Task: estimate the r²SCAN result for Cr2Se3 (R-3c, rhombohedral) (remark: without LO-TO splitting).
Answer: highest-frequency Γ mode without LO–TO splitting 275 1/cm

Q: What does r²SCAN give for Y2ScInN4 (Cmmm, orthorhombic) (remark: without LO-TO splitting)?
A: The highest-frequency Γ mode without LO–TO splitting is 630 1/cm.

Task: estimate the GGA-PBEsol result for Hf3NbC4 (Cmmm, orthorhombic) (remark: without LO-TO splitting).
Answer: highest-frequency Γ mode without LO–TO splitting 716 1/cm

Q: What does r²SCAN give for In2GaB6 (R-3m, rhombohedral) (remark: without LO-TO splitting)?
A: The highest-frequency Γ mode without LO–TO splitting is 767 1/cm.

Q: What does DFT-LDA give for ZrCuAl2 (P4/mmm, tetragonal) (remark: without LO-TO splitting)?
A: The highest-frequency Γ mode without LO–TO splitting is 356 1/cm.

Task: estimate the PET-MAD-S 1.6 (machine-learned potential) result for CdAl4As4S (R3m, rhombohedral) (remark: without LO-TO splitting).
Answer: highest-frequency Γ mode without LO–TO splitting 453 1/cm

Task: estimate the GGA-PBEsol result for HfZr2TiO8 (Pm) (+3% biaxial strain in the (001) plane, other dimensions held) (remark: without LO-TO splitting).
Answer: highest-frequency Γ mode without LO–TO splitting 879 1/cm

Q: What does r²SCAN give for BaPO3 (C2/m, monoclinic) (remark: without LO-TO splitting)?
A: The highest-frequency Γ mode without LO–TO splitting is 774 1/cm.

Task: estimate the SOGGA result for Tl2ZrF6 (P-3m1, trigonal) (under an applied pressure of 2.5 GPa) (remark: without LO-TO splitting).
Answer: highest-frequency Γ mode without LO–TO splitting 577 1/cm

Q: What does r²SCAN give for Hg2Zn3S2Te3 (R3m, rhombohedral) (remark: without LO-TO splitting)?
A: The highest-frequency Γ mode without LO–TO splitting is 308 1/cm.

Task: estimate the PET-OMat-S (machine-learned potential) result for BaSrRhNiO6 (F-43m, cubic) (remark: without LO-TO splitting).
Answer: highest-frequency Γ mode without LO–TO splitting 670 1/cm

Task: estimate the DFT-LDA result for ZnP2 (P-3m1, trigonal) (constrained to the HgP2 lattice) (remark: doubtful: it relaxed to a cell whose proportions differ from the given one's by over 8%; without LO-TO splitting).
Answer: highest-frequency Γ mode without LO–TO splitting 508 1/cm